First-principles data

Q: What does harmonic transition-state theory on rev-vdW-DF2 give for the transfer of one nitrogen atom from N2O* to the surface, leaving NO*, on Ru(0001) initially covered with 1.9 Cp rings/nm² (1.59 nm² of surface per periodic cell) (remark: this method missed its lab check on clean surfaces' barriers)?
A: The log10 of the forward rate constant in s⁻¹ (200 °C) is 11.5, the log10 of the forward rate constant in s⁻¹ (300 °C) is 11.8, the log10 of the forward rate constant in s⁻¹ (400 °C) is 12.0, the log10 of the backward rate constant in s⁻¹ (300 °C, per site at unit coverages) is -6.0 and the log10 of the reaction probability per collision from the gas (300 °C, if the layer doesn't block it) is 0.0.

Task: estimate the harmonic transition-state theory on r²SCAN+rVV10//rev-vdW-DF2 result for the elementary step cyclo[C(CHCH2)CHCHCHCH]* → cyclo[C(CHCH)CHCHCHCH]* + H* on the Rh(100) surface (remark: the same calculation in rev-vdW-DF2 missed its lab check on barriers).
Answer: log10 of the forward rate constant in s⁻¹ (200 °C) 9.1, log10 of the forward rate constant in s⁻¹ (300 °C) 9.8, log10 of the forward rate constant in s⁻¹ (400 °C) 10.2 and log10 of the backward rate constant in s⁻¹ (300 °C, per site at unit coverages) 8.1

Q: What does harmonic transition-state theory on rev-vdW-DF2 give for CH3C(CH2)O(ads) → CH3C(CH)O(ads) + H(ads) on the W(110) surface (remark: this method missed its lab check on barriers)?
A: The log10 of the forward rate constant in s⁻¹ (200 °C) is 9.8, the log10 of the forward rate constant in s⁻¹ (300 °C) is 10.4, the log10 of the forward rate constant in s⁻¹ (400 °C) is 10.9 and the log10 of the backward rate constant in s⁻¹ (300 °C, per site at unit coverages) is 4.3.

Task: estimate the harmonic transition-state theory on rev-vdW-DF2 result for the reaction AlH(N(CH3)3)* → Al(N(CH3)3)* + H* on Al-terminated Ni2Al3(10-11) (remark: this method missed its lab check on barriers).
Answer: log10 of the forward rate constant in s⁻¹ (200 °C) 10.0, log10 of the forward rate constant in s⁻¹ (300 °C) 10.5, log10 of the forward rate constant in s⁻¹ (400 °C) 10.9 and log10 of the backward rate constant in s⁻¹ (300 °C, per site at unit coverages) 7.7